DFT results

single gas-phase pair of neutral Mg and Hf atoms, lowest electronic state found, head-on collision, by centre-of-mass energy by scalar-relativistic Hartree-Fock (remark: not checked against measurements; lacks spin-orbit coupling, which matters here) => closest-approach distance at 1 eV 2.469 Å, closest-approach distance at 3 eV 2.107 Å, closest-approach distance at 10 eV 1.684 Å, closest-approach distance at 30 eV 1.340 Å, closest-approach distance at 100 eV 1.022 Å
unsupported 6-cation-layer slab model of the brookite TiO2 (001) surface, indexed on a 9.2 × 5.4 × 5.1 Å cell, with 5 HF taken up on each face per 50 Å² cell by r2SCAN on r2SCAN+rVV10 geometries (remark: not checked against measurements; some molecules are loosely bound and turn easily; sensitive to the arrangement of H) => absolute vacuum-level difference between the two surfaces 0.00 eV
Mo on Ti(0001) in pseudomorphic registry, 3 monolayers by r2SCAN+rVV10 (remark: the slab's magnetism may be an artefact) => surface work function 4.37 eV, d_min between first-ML atoms and substrate Ti 2.62 Å, magnitude of the Hirshfeld spin moment per top-layer atom 0.00 μ_B, top-layer d-band centroid relative to the Fermi energy -0.16 eV
aqueous cleavage of the In-O bond of [In(OH)3-OSi(OH)3]⁻ (a cluster model of a silicate of In) by F⁻, 3 further explicit waters, etchant at 1 mol/L, a path on which the metal first binds the new group by LC-ωPBE-D3(BJ)/SMD//B3LYP-D4 (remark: this method missed its lab check; continuum solvation is poor at so high a charge; includes the metal's uptake of water; the metal may hold too few waters; forms with a further bridge, which can be much lower, were left out) => free energy of the product complex with respect to the isolated reactants at 25 °C 29.9 kJ mol⁻¹